Within HSE06-D3(BJ)//r2SCAN+rVV10 with a CCSD(T) cluster correction, the reaction O-H* + GeF4 → O-GeF3* + HF (first ligand exchange) on OH-terminated α-cristobalite SiO₂(101) with 4.9 OH nm⁻² as single silanols (cell area 1.63 nm²) (remark: r2SCAN+rVV10 missed its lab check on barriers; the saddle covers only part of the step) is found to have an energy barrier relative to the adsorbed reactants of 0.57 eV, an E(TS) − E(separated reactants) of 0.10 eV and an overall E_a (max. rise from any state to a later state, incl. desorption) of 0.57 eV.